DFT (PBEsol) gives rhombohedral KNaSnPbBr6 in #146 an electron band mass of 0.60 m_e.
r²SCAN+rVV10 gives tetragonal CaPbMo2O8 in #82 an electron band mass of 2.11 m_e.
DFT (r2SCAN) predicts that Ca2AlIn3O8 in Pm has an electron band mass of 0.34 m_e.
SCAN+rVV10 predicts that tetragonal LaYO2Te in #107 has an electron band mass of 7.54 m_e.
hybrid DFT (HSE06) predicts that Zn2Ga2O5 in R3m has an electron band mass of 0.26 m_e.
DFT (PBEsol) predicts that tetragonal AgGaI4 in #82 (remark: doubtful) has an electron band mass of 0.42 m_e.
PBEsol+D3(BJ)-ATM gives rhombohedral KRb2YI6 in #148 (remark: doubtful: it relaxed to a cell whose proportions differ from the given one's by over 8%) an electron band mass of 1.38 m_e.
DFT (r2SCAN) gives triclinic AgHg2I5 in #1 an electron band mass of 0.40 m_e.
DFT (PBEsol) predicts that KAuI2 in C2/m has an electron band mass of 0.34 m_e.
DFT-LDA predicts that NaLiSe in F-43m has an electron band mass of 0.25 m_e.
DFT (r2SCAN) gives tetragonal K2TlTaSe4 in #121 an electron band mass of 1.06 m_e.
DFT (PBEsol) predicts that tetragonal Rb2CaCl2Br2 in #139 has an electron band mass of 0.38 m_e.